We ran ωB97M-V//r²SCAN+rVV10 on the reaction [C2H3O2]* + Ru(acac)2(CO)2 → [C2H3O2]Ru(acac)2(CO)* + CO (Ru(acac)2(CO)2 = bis(acetylacetonato)dicarbonylruthenium) at a full inhibitor layer of acetic acid (bound by AcOH + OH* → C2H3O2* + H2O; 3.4 per nm²) on amorphous SiO2 with 4.1 OH per nm² (1.45 nm² cell) (remark: not checked against measurements; an unconfirmed saddle; one patch of a glass that a learned potential made; the slab has a lower form) and found that its transition-state energy relative to the separated reactants is 0.92 eV.